Crystal & Space group & Functional & Hydrostatic bulk modulus [GPa] \\
\hline
BaHf₄(PO₄)₆ & R3̄, no. 148 & r²SCAN & 59.7 \\
MgSn(CO₃)₂ & R3̄, no. 148 & r²SCAN & 86.0 \\